First-principles data

compound & space group & theory & result \\
\hline
orthorhombic CaScPt & Pnma & r2SCAN & states at Fermi level with spin-orbit coupling 0.83 per eV per atom; cohesive energy with spin-orbit coupling 4.68 eV/atom \\
orthorhombic Ba$_2$BiSe$_4$ & Pbam & r²SCAN+rVV10 & states at Fermi level with spin-orbit coupling 0.65 per eV per atom \\
cubic YRhPdSn & F$\bar{4}$3m & r2SCAN & states at Fermi level with spin-orbit coupling 0.59 per eV per atom \\
tetragonal Hf$_4$NiSi & I422 & r2SCAN & states at Fermi level with spin-orbit coupling 1.01 per eV per atom; cohesive energy with spin-orbit coupling 6.06 eV/atom \\
tetragonal PrNiSb$_2$ & P4/nmm & r2SCAN & states at Fermi level with spin-orbit coupling 0.57 per eV per atom \\
Ba5LaTe6 & C2/m & r²SCAN+rVV10 & states at Fermi level with spin-orbit coupling 0.27 per eV per atom \\
monoclinic NiInHfTe$_3$ & P2$_1$/m & r²SCAN+rVV10 & states at Fermi level with spin-orbit coupling 0.41 per eV per atom \\
cubic NaAc$_4$Co$_3$O$_{12}$ & Im$\bar{3}$ & r²SCAN+U & states at Fermi level with spin-orbit coupling 0.09 per eV per atom \\